First-principles data

At the r2SCAN+rVV10 level, the reaction Si-H + H2 → Si-H + H2 of one molecule with one Si-H bond in amorphous SiCN:H dielectric whose H atomic fraction is 21% (represented by Si46N32C26H28) (at one 1.49 Å bond picked as typical, with the attacked Si bonded to 1 H, 1 N and 2 C, and the leaving H to 1 Si) (remark: the glass is a bond-switching model; this glass's gap and easiest reactions may be those of defects) shows a change in zero-point energy on forming the prereaction complex from the gas-phase molecule and the empty glass of 0.11 eV. At the r2SCAN+rVV10 level, the reaction Ge-Se + HF → Ge-F + H-Se of one molecule with one Ge-Se bond in GeSe (amorphous) (at one 2.37 Å bond picked as typical, with the attacked Ge bonded to 2 Se and 2 Ge, and the leaving Se to 2 Ge at an angle of 107° to the bond) (remark: a learned potential made the glass; other bonds change too) shows a change in zero-point energy on forming the prereaction complex from the gas-phase molecule and the empty glass of 0.04 eV. At the r2SCAN+rVV10 level, the reaction Si-O + HCl → Si-Cl + H-O of one molecule with one Si-O bond in borosilicate glass with four B to 15 Si (modelled as Si30B8O72) (at one 1.63 Å bond picked for a low product, with the attacked Si bonded to 4 O, and the leaving O to 1 B and 1 Si at an angle of 137° to the bond) (remark: the glass is a bond-switching model) shows a change in zero-point energy on forming the prereaction complex from the gas-phase molecule and the empty glass of 0.07 eV and a zero-point contribution to the energy of reaction (referenced to the isolated molecule and pristine glass) of 0.17 eV. At the r2SCAN+rVV10 level, the reaction Te-O + H2O → Te-OH + H-O of one molecule with one Te-O bond in TeO2 (amorphous) (at one 2.11 Å bond picked for a low transition state, with the attacked Te bonded to 4 O, and the leaving O to 2 Te at an angle of 125° to the bond) (remark: a learned potential made the glass) shows a change in zero-point energy on forming the prereaction complex from the gas-phase molecule and the empty glass of 0.12 eV. According to r2SCAN+rVV10, the reaction B-N + HBr → B-Br + H-N of one molecule with one B-N bond in amorphous sp²-bonded BN (at one 1.44 Å bond picked as typical, with the attacked B bonded to 3 N, and the leaving N to 3 B at angles of 110° and 119° to the bond) (remark: the glass is a bond-switching model) has a change in zero-point energy on forming the prereaction complex from the gas-phase molecule and the empty glass of 0.05 eV and a zero-point contribution to the energy of reaction (referenced to the isolated molecule and pristine glass) of 0.17 eV. According to r2SCAN+rVV10, the reaction Hf-O + HBr → Hf-Br + H-O of one molecule with one Hf-O bond in HfSiO4 (amorphous) (at one 2.11 Å bond picked as typical, with the attacked Hf bonded to 6 O, and the leaving O to 1 Si and 2 Hf at angles of 92° and 135° to the bond) (remark: a learned potential made the glass) has a change in zero-point energy on forming the prereaction complex from the gas-phase molecule and the empty glass of 0.08 eV. At the r2SCAN+rVV10 level, the reaction Si-O + HBr → Si-Br + H-O of one molecule with one Si-O bond in Hf2Si2O5N2 (amorphous) (at one 1.67 Å bond picked as typical, with the attacked Si bonded to 2 O and 2 N, and the leaving O to 2 Si at an angle of 129° to the bond) (remark: a learned potential made the glass; other bonds change too) shows a change in zero-point energy on forming the prereaction complex from the gas-phase molecule and the empty glass of 0.07 eV and a zero-point contribution to the energy of reaction (referenced to the isolated molecule and pristine glass) of 0.15 eV. According to r2SCAN+rVV10, the reaction Si-Si + HBr → Si-Br + H-Si of one molecule with one Si-Si bond in a-Si:H supercell of composition H12Si108 (hydrogen atomic fraction 10%) (at one 2.29 Å bond picked as typical, with the attacked Si bonded to 1 H and 3 Si, and the leaving Si to 4 Si at angles of 103°, 113° and 123° to the bond) (remark: a learned potential made the glass; some cells of the glass have a lower form) has a change in zero-point energy on forming the prereaction complex from the gas-phase molecule and the empty glass of 0.02 eV. According to r2SCAN+rVV10, the reaction Si-H + HBr → Si-Br + H2 of one molecule with one Si-H bond in silicon-rich hydrogenated amorphous silicon nitride (SiN:H) with 13% H (modelled as Si52N56H16) (at one 1.48 Å bond picked as typical, with the attacked Si bonded to 1 H, 2 N and 1 Si, and the leaving H to 1 Si) (remark: the glass is a bond-switching model; other bonds change too; the molecule is no longer intact at the start) has a change in zero-point energy on forming the prereaction complex from the gas-phase molecule and the empty glass of 0.15 eV.